compound & space group & theory & computed aV (lowest direct gap) [eV] & bulk modulus of elasticity [GPa] \\
\hline
Ba2LaBiO6 & Pn-3 & r2SCAN & -7.45 & 117 \\